Relaxed structures from a DFT study of the reaction O-H* + O-Nb(OEt)4* → (O)2Nb(OEt)3* + EtOH (later ligand exchange; following O-H* + Nb(OEt)5 → O-Nb(OEt)4* + EtOH; the grafted Nb is bonded to one O and one OH of the surface) on amorphous SiO2 with 4.1 OH per nm²

They can include metastable forms, forms that only their symmetry keeps from distorting, and reference structures, such as a clean host or a free molecule. Many lattices were held, and may come from another functional. Learned potentials proposed many of the starting structures, and made any amorphous part.

A slab (6 C, 25 H, 1 Nb, 63 O and 29 Si atoms), relaxed in r2SCAN+rVV10 with the first 34 atoms held:
124
Lattice="12.0481 0 0 -0.1842 12.0409 0 0 0 27.5" pbc="T T F"
H 6.495 8.504 6
H 1.397 2.37 6.221
H 5.891 4.253 6.189
H 11.44 11.547 6.236
O 0.269 11.59 6.618
O 0.771 2.226 6.933
O 8.161 3.645 7.092
H 10.634 4.226 7.212
Si 6.606 3.958 7.436
Si 6.571 8.685 7.449
Si 0.771 0.764 7.654
O 7.192 10.182 7.744
H 2.94 4.14 7.884
Si 9.444 3.98 8.027
O 5.941 2.668 8.148
O 7.549 7.546 8.092
O 5.076 8.57 8.086
O 2.237 0.405 8.21
O 6.488 5.182 8.481
O 9.145 0.083 8.704
O 11.695 0.874 8.784
O 9.067 5.368 8.81
O 3.884 10.753 8.875
O 9.703 2.679 8.951
Si 7.654 6.183 8.968
Si 7.948 10.878 9
Si 3.326 0.06 9.346
Si 10.2 1.178 9.301
Si 4.285 9.267 9.312
O 8.806 9.659 9.647
O 2.968 8.441 9.835
O 6.863 11.426 10.101
O 5.329 9.28 10.562
O 2.308 11.819 10.685
Si 3.027 4.301 9.33
O 3.042 5.895 9.468
O 4.476 1.159 9.661
Si 5.369 2.51 9.664
O 4.389 3.739 9.999
O 1.808 3.608 10.145
O 7.31 6.459 10.519
Si 2.857 7.025 10.579
O 6.562 2.613 10.773
O 10.335 1.064 10.899
Si 9.179 9.476 11.223
O 1.403 6.797 11.261
O 11.728 3.247 11.517
O 10.65 10.034 11.504
O 4.127 7.042 11.6
Si 1.295 3.322 11.656
O 9.005 7.964 11.739
Si 7.086 11.493 11.709
O 9.067 3.156 11.832
Si 10.481 2.313 11.915
Si 4.973 8.406 11.928
O 7.977 0.852 12.044
Si 7.603 2.417 11.998
Si 7.665 7.073 11.968
Si 1.996 0.296 12.132
O 8.131 10.336 12.114
O 1.968 1.936 12.208
O 0.302 11.841 12.335
O 6.409 7.961 12.524
O 1.645 4.592 12.633
Si 1.132 6.148 12.729
O 5.836 11.378 12.726
Si 11.409 10.627 12.803
O 4.003 9.274 12.881
O 7.969 5.928 13.042
O 11.658 6.206 13.29
O 0.252 9.388 13.327
O 2.726 11.621 13.263
O 10.767 1.811 13.41
O 7.068 2.796 13.471
H 9.37 3.888 13.579
O 1.918 7.191 13.716
O 10.349 11.261 13.876
H 3.63 3.582 13.951
Si 3.362 10.296 13.968
H 7.866 10.22 14.292
Si 1.13 8.488 14.355
Si 5.935 11.361 14.387
Si 10.276 0.716 14.504
O 9.415 4.273 14.467
Si 8.56 5.67 14.538
O 8.747 1.1 14.838
Si 7.358 1.965 14.88
Si 11.258 6.523 14.873
O 9.665 6.817 14.913
O 2.279 9.495 14.885
O 7.125 10.391 14.885
O 4.538 10.775 14.949
O 6.21 0.82 14.953
H 1.486 2.883 15.021
C 3.447 3.753 15.017
H 3.115 4.792 15.148
H 2.785 1.748 15.44
H 5.606 7.614 15.421
O 0.056 7.832 15.379
C 2.431 2.775 15.56
H 11.209 4.489 15.624
O 7.394 5.631 15.621
O 4.689 3.583 15.689
O 11.198 0.787 15.831
O 11.718 5.287 15.818
O 7.279 2.972 16.104
H 3.974 7.709 16.126
C 5.023 7.477 16.343
H 10.928 1.384 16.533
Nb 6.064 4.511 16.541
H 2.244 2.964 16.62
O 5.1 6.114 16.717
H 5.463 9.407 17.162
C 5.562 8.358 17.448
H 6.619 8.144 17.621
H 5.295 1.591 17.793
O 6.225 4.084 18.361
H 5.008 8.19 18.375
H 7.457 2.473 18.672
C 5.394 1.855 18.849
C 6.504 2.863 19.048
H 4.441 2.256 19.201
H 5.613 0.943 19.41
H 6.624 3.121 20.105

A slab (6 C, 25 H, 1 Nb, 63 O and 29 Si atoms), relaxed in r2SCAN+rVV10 with the first 34 atoms held:
124
Lattice="12.0481 0 0 -0.1842 12.0409 0 0 0 27.5" pbc="T T F"
H 6.495 8.504 6
H 1.397 2.37 6.221
H 5.891 4.253 6.189
H 11.44 11.547 6.236
O 0.269 11.59 6.618
O 0.771 2.226 6.933
O 8.161 3.645 7.092
H 10.634 4.226 7.212
Si 6.606 3.958 7.436
Si 6.571 8.685 7.449
Si 0.771 0.764 7.654
O 7.192 10.182 7.744
H 2.94 4.14 7.884
Si 9.444 3.98 8.027
O 5.941 2.668 8.148
O 7.549 7.546 8.092
O 5.076 8.57 8.086
O 2.237 0.405 8.21
O 6.488 5.182 8.481
O 9.145 0.083 8.704
O 11.695 0.874 8.784
O 9.067 5.368 8.81
O 3.884 10.753 8.875
O 9.703 2.679 8.951
Si 7.654 6.183 8.968
Si 7.948 10.878 9
Si 3.326 0.06 9.346
Si 10.2 1.178 9.301
Si 4.285 9.267 9.312
O 8.806 9.659 9.647
O 2.968 8.441 9.835
O 6.863 11.426 10.101
O 5.329 9.28 10.562
O 2.308 11.819 10.685
Si 3.027 4.301 9.33
O 3.039 5.896 9.469
O 4.476 1.16 9.661
Si 5.368 2.51 9.664
O 4.39 3.741 9.998
O 1.81 3.608 10.149
O 7.308 6.463 10.517
Si 2.856 7.025 10.58
O 6.562 2.614 10.772
O 10.335 1.064 10.899
Si 9.18 9.477 11.223
O 1.405 6.796 11.267
O 11.731 3.246 11.52
O 10.652 10.035 11.504
O 4.129 7.041 11.598
Si 1.298 3.321 11.66
O 9.007 7.965 11.738
Si 7.086 11.492 11.709
O 9.068 3.156 11.831
Si 10.483 2.312 11.915
Si 4.974 8.405 11.927
O 7.975 0.853 12.045
Si 7.603 2.418 11.998
Si 7.666 7.075 11.965
Si 1.997 0.295 12.133
O 8.132 10.338 12.113
O 1.971 1.935 12.211
O 0.302 11.842 12.337
O 6.41 7.961 12.524
O 1.649 4.59 12.639
Si 1.135 6.146 12.734
O 5.835 11.373 12.724
Si 11.409 10.627 12.804
O 4.002 9.271 12.882
O 7.977 5.924 13.03
O 11.66 6.2 13.295
O 0.251 9.387 13.33
O 2.726 11.618 13.263
O 10.765 1.811 13.41
O 7.07 2.8 13.47
H 9.367 3.873 13.588
O 1.918 7.19 13.722
O 10.348 11.261 13.877
H 3.629 3.66 14.045
Si 3.361 10.293 13.968
H 7.867 10.222 14.295
Si 1.128 8.488 14.358
Si 5.934 11.36 14.386
Si 10.274 0.716 14.505
O 9.415 4.27 14.47
Si 8.558 5.667 14.528
O 8.746 1.1 14.839
O 6.209 0.822 14.944
Si 7.356 1.964 14.878
Si 11.256 6.52 14.876
O 9.662 6.812 14.913
O 2.279 9.494 14.887
O 7.124 10.392 14.885
O 4.538 10.774 14.947
H 1.481 2.886 15.042
C 3.439 3.763 15.118
H 3.097 4.79 15.309
H 2.781 1.733 15.407
H 5.505 7.609 15.429
O 0.053 7.831 15.381
C 2.42 2.749 15.586
H 11.213 4.484 15.626
O 7.376 5.628 15.595
O 11.197 0.789 15.832
O 4.674 3.557 15.793
O 11.712 5.287 15.826
O 7.281 2.973 16.101
H 3.856 7.589 16.099
C 4.915 7.443 16.341
H 10.921 1.374 16.54
Nb 6.085 4.516 16.567
H 2.219 2.868 16.654
O 5.092 6.098 16.741
H 5.177 9.414 17.138
C 5.36 8.381 17.441
H 6.429 8.26 17.632
H 9.015 3.706 18.206
O 6.366 4.153 18.386
H 4.809 8.181 18.363
H 7.047 2.22 18.581
C 7.131 3.182 19.099
C 8.576 3.616 19.203
H 8.656 4.58 19.71
H 9.15 2.878 19.771
H 6.673 3.086 20.089

A slab (6 C, 25 H, 1 Nb, 63 O and 29 Si atoms), relaxed in r2SCAN+rVV10 with the first 34 atoms held:
124
Lattice="12.0481 0 0 -0.1842 12.0409 0 0 0 27.5" pbc="T T F"
H 6.495 8.504 6
H 1.397 2.37 6.221
H 5.891 4.253 6.189
H 11.44 11.547 6.236
O 0.269 11.59 6.618
O 0.771 2.226 6.933
O 8.161 3.645 7.092
H 10.634 4.226 7.212
Si 6.606 3.958 7.436
Si 6.571 8.685 7.449
Si 0.771 0.764 7.654
O 7.192 10.182 7.744
H 2.94 4.14 7.884
Si 9.444 3.98 8.027
O 5.941 2.668 8.148
O 7.549 7.546 8.092
O 5.076 8.57 8.086
O 2.237 0.405 8.21
O 6.488 5.182 8.481
O 9.145 0.083 8.704
O 11.695 0.874 8.784
O 9.067 5.368 8.81
O 3.884 10.753 8.875
O 9.703 2.679 8.951
Si 7.654 6.183 8.968
Si 7.948 10.878 9
Si 3.326 0.06 9.346
Si 10.2 1.178 9.301
Si 4.285 9.267 9.312
O 8.806 9.659 9.647
O 2.968 8.441 9.835
O 6.863 11.426 10.101
O 5.329 9.28 10.562
O 2.308 11.819 10.685
Si 3.031 4.302 9.332
O 3.049 5.897 9.462
O 4.475 1.159 9.66
Si 5.369 2.508 9.661
O 4.394 3.74 9.999
O 1.818 3.615 10.161
O 7.311 6.462 10.518
Si 2.86 7.022 10.577
O 6.575 2.603 10.752
O 10.343 1.076 10.901
Si 9.184 9.479 11.223
O 1.409 6.779 11.264
O 11.744 3.258 11.534
O 10.647 10.053 11.517
O 4.133 7.039 11.595
Si 1.312 3.326 11.675
O 9.012 7.965 11.736
Si 7.087 11.491 11.707
O 9.068 3.161 11.829
Si 10.488 2.327 11.917
Si 4.974 8.405 11.927
Si 7.607 2.417 11.983
Si 7.667 7.079 11.964
Si 2.004 0.295 12.137
O 7.976 0.849 12.054
O 8.129 10.331 12.112
O 1.979 1.934 12.218
O 0.308 11.845 12.359
O 6.414 7.968 12.521
O 1.679 4.589 12.657
Si 1.151 6.142 12.741
O 5.833 11.356 12.714
Si 11.389 10.65 12.826
O 3.997 9.268 12.877
O 7.971 5.932 13.038
O 11.68 6.176 13.317
O 2.744 11.625 13.263
O 10.756 1.835 13.418
O 7.039 2.811 13.437
O 0.21 9.402 13.37
H 9.348 3.863 13.64
O 1.918 7.217 13.706
O 10.319 11.302 13.881
Si 3.369 10.293 13.968
H 7.834 10.149 14.223
H 3.869 3.458 14.314
Si 1.124 8.5 14.365
Si 5.947 11.344 14.374
Si 10.245 0.755 14.519
O 9.37 4.273 14.516
Si 8.555 5.695 14.535
O 6.206 0.81 14.916
O 8.731 1.194 14.87
Si 7.305 2.001 14.859
Si 11.265 6.519 14.889
O 9.674 6.829 14.894
O 2.273 9.511 14.883
O 7.174 10.424 14.869
O 4.556 10.754 14.946
H 1.864 2.356 15.291
H 4.355 2.168 15.434
C 3.859 3.141 15.364
O 0.072 7.82 15.398
O 7.389 5.703 15.625
H 11.183 4.489 15.664
O 11.165 0.815 15.849
H 1.951 4.044 15.831
C 2.442 3.07 15.887
O 11.68 5.293 15.865
O 7.089 3.014 16.053
O 4.608 4.096 16.106
H 3.272 6.79 16.066
H 10.882 1.396 16.559
Nb 6.244 4.682 16.804
H 2.432 2.733 16.927
C 3.25 7.059 17.125
H 5.105 8.179 17.059
H 2.616 7.941 17.248
H 9.313 3.221 17.443
O 5.479 6.231 17.516
C 4.646 7.361 17.63
H 2.804 6.23 17.679
H 7.338 2.067 18.407
O 6.963 4.091 18.447
C 9.195 3.161 18.529
H 4.627 7.659 18.685
H 9.779 2.316 18.908
C 7.732 2.975 18.876
H 9.59 4.078 18.974
H 7.596 2.893 19.96

A slab (6 C, 25 H, 1 Nb, 63 O and 29 Si atoms), relaxed in r2SCAN+rVV10 with the first 34 atoms held:
124
Lattice="12.0481 0 0 -0.1842 12.0409 0 0 0 27.5" pbc="T T F"
H 6.495 8.504 6
H 1.397 2.37 6.221
H 5.891 4.253 6.189
H 11.44 11.547 6.236
O 0.269 11.59 6.618
O 0.771 2.226 6.933
O 8.161 3.645 7.092
H 10.634 4.226 7.212
Si 6.606 3.958 7.436
Si 6.571 8.685 7.449
Si 0.771 0.764 7.654
O 7.192 10.182 7.744
H 2.94 4.14 7.884
Si 9.444 3.98 8.027
O 5.941 2.668 8.148
O 7.549 7.546 8.092
O 5.076 8.57 8.086
O 2.237 0.405 8.21
O 6.488 5.182 8.481
O 9.145 0.083 8.704
O 11.695 0.874 8.784
O 9.067 5.368 8.81
O 3.884 10.753 8.875
O 9.703 2.679 8.951
Si 7.654 6.183 8.968
Si 7.948 10.878 9
Si 3.326 0.06 9.346
Si 10.2 1.178 9.301
Si 4.285 9.267 9.312
O 8.806 9.659 9.647
O 2.968 8.441 9.835
O 6.863 11.426 10.101
O 5.329 9.28 10.562
O 2.308 11.819 10.685
Si 3.012 4.295 9.329
O 2.994 5.891 9.461
O 4.471 1.167 9.662
Si 5.362 2.52 9.669
O 4.385 3.756 9.988
O 1.812 3.575 10.151
O 7.328 6.42 10.537
Si 2.846 7.02 10.576
O 6.525 2.633 10.811
O 10.345 1.093 10.903
Si 9.199 9.476 11.216
O 1.408 6.79 11.292
O 11.737 3.274 11.545
O 10.685 10.001 11.5
O 4.139 7.022 11.572
Si 1.306 3.306 11.67
O 9.005 7.965 11.719
Si 7.106 11.491 11.702
O 9.045 3.187 11.759
Si 10.454 2.369 11.905
Si 4.963 8.395 11.908
O 7.947 0.869 12.049
Si 7.612 2.447 12.002
Si 7.662 7.082 11.969
Si 2.011 0.277 12.144
O 8.186 10.373 12.106
O 1.956 1.911 12.227
O 0.331 11.788 12.375
O 6.411 8.001 12.486
O 1.708 4.566 12.64
O 5.852 11.309 12.708
Si 1.177 6.111 12.757
Si 11.439 10.565 12.813
O 3.966 9.244 12.852
O 7.941 6.05 13.172
O 0.251 9.309 13.348
O 2.761 11.609 13.271
O 10.715 1.833 13.399
O 11.715 6.13 13.351
O 7.155 2.786 13.523
O 1.972 7.157 13.732
O 10.384 11.21 13.895
Si 3.361 10.259 13.959
Si 1.161 8.434 14.376
Si 5.939 11.286 14.356
Si 10.325 0.686 14.463
H 8.033 10.506 14.529
Si 8.211 6.458 14.743
O 8.76 0.924 14.802
Si 7.405 1.837 14.836
O 9.708 7.103 14.804
O 6.209 0.753 14.899
Si 11.21 6.53 14.871
O 2.282 9.479 14.892
O 7.147 10.314 14.862
O 4.573 10.673 14.934
H 7.133 8.457 15.055
O 7.138 7.52 15.312
H 5.316 5.234 15.394
O 0.13 7.751 15.419
O 8.122 5.15 15.66
O 11.249 0.828 15.786
O 11.342 5.223 15.801
H 3.776 5.939 15.891
H 11.466 1.721 16.07
O 7.368 2.695 16.178
C 4.62 5.332 16.231
H 4.245 4.34 16.498
H 10.668 5.099 16.509
H 5.663 6.989 17.138
Nb 7.81 4.171 17.313
C 5.288 6 17.411
H 8.878 0.685 17.8
H 11.976 3.474 17.78
O 9.608 4.753 17.798
O 6.403 5.235 17.889
H 7.125 0.51 17.965
H 10.705 2.354 18.339
H 4.6 6.093 18.258
C 8.061 0.592 18.521
C 11.304 3.23 18.609
O 7.823 2.989 18.79
C 10.41 4.41 18.928
H 8.026 11.711 19.088
H 11.01 5.294 19.175
C 8.028 1.774 19.47
H 11.917 2.967 19.476
H 9.759 4.191 19.781
H 8.969 1.844 20.033
H 7.218 1.661 20.201

A slab (6 C, 25 H, 1 Nb, 63 O and 29 Si atoms), relaxed in r2SCAN+rVV10 with the first 34 atoms held:
124
Lattice="12.0481 0 0 -0.1842 12.0409 0 0 0 27.5" pbc="T T F"
H 6.495 8.504 6
H 1.397 2.37 6.221
H 5.891 4.253 6.189
H 11.44 11.547 6.236
O 0.269 11.59 6.618
O 0.771 2.226 6.933
O 8.161 3.645 7.092
H 10.634 4.226 7.212
Si 6.606 3.958 7.436
Si 6.571 8.685 7.449
Si 0.771 0.764 7.654
O 7.192 10.182 7.744
H 2.94 4.14 7.884
Si 9.444 3.98 8.027
O 5.941 2.668 8.148
O 7.549 7.546 8.092
O 5.076 8.57 8.086
O 2.237 0.405 8.21
O 6.488 5.182 8.481
O 9.145 0.083 8.704
O 11.695 0.874 8.784
O 9.067 5.368 8.81
O 3.884 10.753 8.875
O 9.703 2.679 8.951
Si 7.654 6.183 8.968
Si 7.948 10.878 9
Si 3.326 0.06 9.346
Si 10.2 1.178 9.301
Si 4.285 9.267 9.312
O 8.806 9.659 9.647
O 2.968 8.441 9.835
O 6.863 11.426 10.101
O 5.329 9.28 10.562
O 2.308 11.819 10.685
Si 3.006 4.297 9.329
O 3.002 5.893 9.457
O 4.472 1.164 9.662
Si 5.36 2.521 9.668
O 4.375 3.749 9.989
O 1.796 3.594 10.153
O 7.32 6.435 10.53
Si 2.851 7.02 10.574
O 6.524 2.639 10.805
O 10.337 1.093 10.905
Si 9.199 9.481 11.217
O 1.412 6.792 11.287
O 10.681 10.019 11.492
O 11.728 3.266 11.562
O 4.142 7.023 11.572
Si 1.298 3.314 11.673
O 9.005 7.971 11.725
Si 7.102 11.49 11.703
O 9.036 3.181 11.783
Si 10.445 2.359 11.921
Si 4.966 8.395 11.911
O 7.936 0.87 12.045
Si 7.597 2.447 12.008
Si 7.665 7.081 11.965
Si 2.015 0.292 12.14
O 8.185 10.374 12.11
O 1.968 1.925 12.22
O 0.329 11.819 12.364
O 6.411 7.989 12.504
O 1.692 4.575 12.646
O 5.855 11.293 12.714
Si 1.173 6.123 12.753
O 3.964 9.247 12.848
Si 11.442 10.59 12.797
O 7.96 6.007 13.125
O 11.704 6.156 13.336
O 0.274 9.336 13.305
O 2.764 11.621 13.265
O 10.704 1.823 13.415
O 7.102 2.777 13.519
O 1.958 7.172 13.732
O 10.398 11.218 13.896
Si 3.361 10.27 13.951
Si 1.163 8.468 14.352
Si 5.939 11.259 14.364
Si 10.286 0.681 14.48
H 7.995 10.378 14.468
Si 8.269 6.294 14.707
O 8.716 0.933 14.779
Si 7.355 1.836 14.838
O 9.706 7.068 14.781
O 6.184 0.728 14.907
Si 11.236 6.578 14.864
O 2.277 9.503 14.886
O 7.124 10.262 14.87
O 4.565 10.661 14.939
H 7.026 8.145 15.118
O 7.134 7.223 15.395
O 0.107 7.827 15.397
O 8.395 4.919 15.517
O 11.139 0.827 15.845
O 11.515 5.382 15.91
H 10.917 4.627 15.987
O 7.317 2.68 16.192
H 10.923 1.611 16.37
Nb 8.313 3.971 17.243
H 0.741 3.246 17.254
O 10.129 3.378 17.289
H 9.385 7.865 17.309
H 7.049 7.203 17.847
H 8.49 0.554 17.942
H 0.165 1.811 18.138
H 6.247 1.604 18.157
C 0.283 2.896 18.182
O 8.254 5.581 18.171
C 9.048 7.843 18.347
C 11.014 3.592 18.42
H 11.156 4.672 18.525
C 7.869 6.908 18.506
H 8.756 8.857 18.632
O 7.638 2.992 18.727
C 8.005 0.617 18.92
C 6.997 1.748 18.944
H 0.967 3.128 19.004
H 9.882 7.531 18.981
H 7.32 11.705 19.114
H 10.51 3.21 19.315
H 7.51 6.889 19.542
H 8.774 0.765 19.684
H 6.481 1.799 19.909
